Simulation summary

formula  system  method  remark  E$_{TS}$ relative to the gas-phase reactant [eV]
Si$_2$H$_6$(ads) → SiH$_3$SiH$_2$(ads) + H(ads) on TiSi$_2$(111) (C54 phase, Si termination, I precoverage 5.9 nm⁻²)  slab area 1.36 × 10⁻¹⁴ cm² per cell  RPBE//rev-vdW-DF2  the layer has a lower arrangement that the search missed; the surface itself rearranges; the layer rearranges into a higher form than its reference, and a lower one may exist; any barrier to entering the layer is left out  1.47
reaction Ru(Me-amd)2(CO)2* → Ru(Me-amd)2(CO)* + CO* on Ru(10-15) precovered with 5.9 NH per nm²  1.69 nm² cell, Me-amd: N,N'-dimethylacetamidinate  RPBE//rev-vdW-DF2  the layer rearranges into a higher form than its reference, and a lower one may exist; the search may have missed a lower arrangement of the layer; any barrier to entering the layer is left out  1.66
CH$_3$OH* → CH$_2$OH* + H* on Mo(110) precovered with 1.7 C$_6$H$_6$/nm²  slab area 1.75 × 10⁻¹⁴ cm² per cell  RPBE//rev-vdW-DF2  any barrier to entering the layer is left out  0.90
reaction Cu(hfac)(vtms)* → Cu(CF3C(O)CC(CF3)O)(vtms)* + H* on Al-terminated θ-CuAl2(001) precovered with 13.7 H per nm²  1.83 nm² cell, hfac: hexafluoroacetylacetonate, vtms: vinyltrimethylsilane, SiC5H12  RPBE//rev-vdW-DF2  the barrier may be far too high, as the path may not begin at the reactant's lowest pose; the surface itself rearranges; the layer rearranges into a higher form than its reference, and a lower one may exist; may include a further rebuilding of the surface  3.38